- AlN(0001) with NH2 on three in four of the top Al atoms and NH3 on the rest, recoil ejection of H from the surface, outermost H atom with 1 H-N bond to the surface, 5.737 eV recoil along the outward surface normal, 1.00 nm² cell, 0 K, single trajectory: r2SCAN molecular dynamics restoring force F acting on the recoiling H atom at 1.71 fs 4.86 eV/Å, restoring force F acting on the recoiling H atom at 3.93 fs 4.27 eV/Å, restoring force F acting on the recoiling H atom at 7.95 fs 0.99 eV/Å, restoring force F acting on the recoiling H atom at 14.23 fs 0.12 eV/Å, restoring force F acting on the recoiling H atom at 21.11 fs 0.06 eV/Å, restoring force F acting on the recoiling H atom at 28.25 fs 0.03 eV/Å